We ran r2SCAN with spin–orbit coupling on holes in CdGa4As4S (R3m) (remark: The undoped crystal's own electrons and holes change the coefficient by 10 μV/K or more up to 10¹⁸ per cm³ at 900 K, and the second set's often at heavier doping and lower temperature too. Those values hang on the gap, and on giving electrons and holes the same relaxation time. r2SCAN usually makes a gap too narrow. HSE06 gives these bands a gap of 1.17 eV) and found that its maximum power factor per unit relaxation time (PF/τ) for Seebeck magnitudes ≥ 100 μV/K at 900 K is 26 ×10¹⁰ W/(m K² s).
When KPdIrO6 (P312) is calculated with DFT-r2SCAN, the Fermi-level density of states g(EF) in the presence of SOC is 0.35 per eV per atom.
When AlTi4N3 (P63/mmc) is calculated with HSE06 with spin–orbit coupling, the Seebeck coefficient along a at zero doping and T = 300 K is 1 μV/K, the undoped c-axis Seebeck coefficient at 300 K is 9 μV/K, the undoped c-axis Seebeck coefficient at 600 K is 6 μV/K and the undoped c-axis Seebeck coefficient at 900 K is -1 μV/K.
We ran r2SCAN+rVV10 on Pt(NO3)2 (P2_1/c, monoclinic) (temp. 300 K) and found that its 90% quantile of the κL-weighted phonon frequency distribution is 112 cm^-1.
When TaNb3Te8 (P-6m2) is calculated with r2SCAN+rVV10, the C33 is 28.4 GPa.
When Mn5Ir (Cmmm) is calculated with DFT-r2SCAN, the iridium electric field gradient (Vzz) is -6.61 ×10²¹ V/m², the electric field gradient asymmetry η at the iridium nucleus is 0.17, the magnitude of CQ(Ir) is 130 MHz and the highest zero-field quadrupole resonance frequency of the Ir nuclei is 65.5 MHz.
We ran DFT-r2SCAN on Sr2CaAu2 (P4/mbm, tetragonal) and found that its gold electric field gradient (Vzz) is 6.98 ×10²¹ V/m², its electric field gradient asymmetry η at the gold nucleus is 0.79, its magnitude of CQ(Au) is 92.4 MHz and its highest zero-field quadrupole resonance frequency of the Au nuclei is 50.8 MHz.
When interstitial Se in YAgSe2 (P2_12_12_1, orthorhombic) is calculated with r2SCAN with HSE06 band edges (remark: further charges may be stable), the ZPL position for hole capture by a center of charge -2 is 1.08 eV.
When Ge3Si13 (P1, triclinic) is calculated with HSE06 with spin–orbit coupling, the undoped Seebeck coefficient α at 900 K (scattering rate ∝ DOS) is 82 μV/K.
When BaSrIn (C2/m, monoclinic) is calculated with DFT-r2SCAN, the barium electric field gradient (Vzz) is 8.31 ×10²¹ V/m², the electric field gradient asymmetry η at the barium nucleus is 0.08, the magnitude of CQ(Ba) is 47.4 MHz, the highest zero-field quadrupole resonance frequency of the Ba nuclei is 23.7 MHz, the strontium electric field gradient (Vzz) is 4.18 ×10²¹ V/m² and the electric field gradient asymmetry η at the strontium nucleus is 0.02.
We ran r2SCAN with HSE06 band edges on an As monovacancy in Ba3(AsO4)2 (R-3m, rhombohedral) and found that its (2+/+) CTL above the VBM is 2.11 eV and its (2+/+) CTL below the CBM is 4.17 eV.
We ran r2SCAN with spin–orbit coupling on Hf2NbCo (P4/mmm, tetragonal) and found that its orbital magnetic moment of hafnium with spins along c is -0.011 μ_B, its orbital magnetic moment of niobium with spins along c is -0.012 μ_B, its Hf orbital magnetic moment (spin quantization axis along a) is -0.008 μ_B, its Nb orbital magnetic moment (spin quantization axis along a) is -0.009 μ_B and its Co orbital magnetic moment (spin quantization axis along a) is 0.068 μ_B.
When hexagonal TaB2 is calculated with DFT-r2SCAN, the lowest plasmon energy is 22.72 eV.
When Y3AuGa3Ge2 (P-62m, hexagonal) is calculated with DFT-r2SCAN, the gold electric field gradient (Vzz) is -8.31 ×10²¹ V/m², the electric field gradient asymmetry η at the gold nucleus is 0.00, the magnitude of CQ(Au) is 110 MHz and the highest zero-field quadrupole resonance frequency of the Au nuclei is 55.0 MHz.
When amorphous Ge0.5Te0.5 is calculated with r2SCAN with HSE06's shift (remark: a learned potential made the glass), the RI at 1550 nm is 4.722.
We ran r2SCAN with spin–orbit coupling on HfCoRuSn (F-43m, cubic) and found that its Ru orbital magnetic moment (spin quantization axis along a) is 0.007 μ_B.
When TiV2Ru3 (P4/mmm, tetragonal) is calculated with DFT-r2SCAN, the atomic volume is 13.8 Å3/atom.
We ran r2SCAN with spin–orbit coupling on Fe2Co4GaSi (R-3m, rhombohedral) and found that its orbital magnetic moment of iron with spins along c is 0.044 μ_B, its orbital magnetic moment of silicon with spins along c is -0.003 μ_B, its Fe orbital magnetic moment (spin quantization axis along a) is 0.043 μ_B and its Si orbital magnetic moment (spin quantization axis along a) is -0.003 μ_B.
We ran HSE06 with spin–orbit coupling on MgS/ZnS0.6875Te0.3125 on ZnSe(001) (remark: the hole barrier from the first layer into the second missed its lab check) and found that its conduction band offset Ec(ZnS0.6875Te0.3125) − Ec(MgS) is -0.407 eV.
We ran r2SCAN+U on Li3Co2Fe2O8 (P-1, triclinic) and found that its energy offset ΔE to the next same-spin valence band is 0.01 eV.
We ran DFT-r2SCAN on MgUB2O7 (Pbcm) (at 600 K) and found that its four-phonon percentage of the total scattering rate of heat-carrying phonons is 15 and its coherences' conductivity κC as a percentage of total lattice thermal conductivity is 26.
We ran r2SCAN+rVV10 shifted to the HSE06 gap on Cs8Br4Cl3 (C2/m, monoclinic) and found that its theoretical E_onset − Eg is 0.20 eV, its optical absorption edge at 10 μm⁻¹ (direct transitions only) is 1.59 eV, its absorption coefficient at 589 nm from direct transitions is 3.9 per μm and its maximum theoretical PV efficiency for a 0.5-micrometer-thick absorber (direct absorption only) is 13.4 %.
When TiMnPtAl (F-43m, cubic) is calculated with DFT-r2SCAN, the polaron-renormalized electron effective mass is 1.1 m_e.
We ran DFT-r2SCAN on the 197Au Mössbauer spectrum of AgAu2Zn6 (C2/m) and found that its quadrupole splitting ΔEQ of Au is 2.00 mm/s, its gold electric field gradient (Vzz) is 18.4 ×10²¹ V/m² and its electric field gradient asymmetry η at the gold nucleus is 0.37.
When the Mössbauer signal from 197Au nuclei in Ag2AuSiS4 (I-42m, tetragonal) is calculated with DFT-r2SCAN, the quadrupole splitting ΔEQ of Au is 1.16 mm/s, the gold electric field gradient (Vzz) is 10.9 ×10²¹ V/m² and the electric field gradient asymmetry η at the gold nucleus is 0.00.
When β-VO(SO4) (Pnma, orthorhombic) (temp. 600 K) is calculated with r2SCAN+U, the median MFP of heat-carrying phonons is 3.9 nm, the median speed of heat-carrying phonons is 3.2 km/s and the median τph (heat carriers) is 1.3 ps.
When LiVP2O7 (P2_1, monoclinic) is calculated with r2SCAN+U, the S_vib(50 K) is 7 J/(mol K).
We ran DFT-HSE06 on Cl at an interstitial site in amorphous O0.6667Zr0.3333 (remark: this method missed its lab check; a learned potential made the glass; only 2 of 6 sites gave a value) and found that its trap level σ over sites (vertical transition 0 → +1, energies from Ev) is 0.12 eV.
We ran DFT-r2SCAN on Sr2Au2In (P4/mbm, tetragonal) and found that its gold electric field gradient (Vzz) is 26.3 ×10²¹ V/m² and its electric field gradient asymmetry η at the gold nucleus is 0.38.
When K2ThBr8 (C2/m) is calculated with r2SCAN+rVV10 shifted to the HSE06 gap, the constringence is 12.
When FeNi4Al (C2/m, monoclinic) is calculated with r2SCAN with spin–orbit coupling, the orbital moment of Fe with magnetisation in the [1 0 0.07] direction is 0.055 μ_B and the Fe orbital moment for magnetization along the b axis is 0.042 μ_B.
We ran DFT-r2SCAN on the 197Au Mössbauer spectrum of Sc4AuAsTe2 (P2/m) and found that its quadrupole splitting ΔEQ of Au is -2.87 mm/s, its gold electric field gradient (Vzz) is -27.0 ×10²¹ V/m² and its electric field gradient asymmetry η at the gold nucleus is 0.00.